Compound & Symmetry & Method & Result \\
\hline
BiMnIn$_2$Se$_6$ & C2/c, no. 15 & r2SCAN+rVV10 & elastic constant (C44) 22.6 GPa; elastic constant (C55) 18.6 GPa; elastic constant (C66) 4.5 GPa; elastic constant (C15) -2.4 GPa; elastic constant (C25) 0.8 GPa; elastic constant (C35) -7.9 GPa \\
La$_4$Rh$_3$Si & Pmm2, no. 25 & DFT-r2SCAN & elastic constant (C11) 103 GPa; elastic constant (C12) 56.3 GPa; elastic constant (C13) 70.8 GPa; elastic constant (C22) 96.1 GPa; elastic constant (C23) 64.7 GPa; elastic constant (C33) 71.9 GPa \\
CuFeS2 & I-42d & DFT-r2SCAN & elastic constant (C11) 109 GPa; elastic constant (C12) 70.9 GPa; elastic constant (C13) 71.4 GPa; elastic constant (C33) 105 GPa; elastic constant (C44) 34.8 GPa; elastic constant (C66) 35.0 GPa \\
EuMgGe & Pnma, no. 62 & DFT-r2SCAN & elastic constant (C44) 45.2 GPa; elastic constant (C55) 33.7 GPa; elastic constant (C66) 48.5 GPa \\